crystal & theory & remark & log10 of the forward rate constant in site⁻¹ s⁻¹ at 200 °C and unit coverages & log10 of the forward rate constant in site⁻¹ s⁻¹ at 300 °C and unit coverages & log10 of the forward rate constant in site⁻¹ s⁻¹ at 400 °C and unit coverages \\
\hline
reaction Ir(C2H4)2(Cp)* + H* → Ir(C2H4)2* + CpH* on Si-terminated IrSi(011) (axes b < a < c) & harmonic transition-state theory on rev-vdW-DF2 & this method missed its lab check on barriers; an adsorbed state has a lower form, perhaps behind a barrier; the path may rise further; only an estimate, as no saddle converged & 1.8 & 3.9 & 5.4 \\